DFT results

| formula | symmetry | system | method | remark | result |
|---|---|---|---|---|---|
| (100) PdNiSi₂ surface | Pmn2₁ | 11.9 Å thick layer | DFT (r2SCAN) | - | surface energy 1.63 J/m² |
| Zn4S3Se | P3m1 | (11-20) surface, 7.6 Å film | DFT (LDA) | - | calculated band gap 2.52 eV |
| W₂GeSi₃ | Amm2 | - | DFT-PBE | doubtful | density of states within about 0.2 eV of the Fermi level 0.112 states/eV per atom |
| Hg₂Zn₂Se₂TeS | R3m | - | DFT (LDA) | - | volume 25.0 Å³ per atom |